Q: What does PBEsol give for AsHf6Sb2 (space group P-62m)?
A: The wavenumber of the lowest-lying optical phonon at the Brillouin zone centre (negative if imaginary) is -32.44 cm⁻¹.

Task: estimate the r2SCAN+SOC result for Ca2Pt2Hg (space group Immm).
Answer: enthalpy of formation -0.9 eV/atom

Q: What does r2SCAN give for MgMo2O8Zn (space group P2) (+2.25% [010]/[001] shear strain)?
A: The average electron effective mass is 1.45 m0.

Q: What does PBEsol give for BaLaFeBiO6 (space group Cm)?
A: The total magnetic moment per atom is 0.4 μ_B/atom.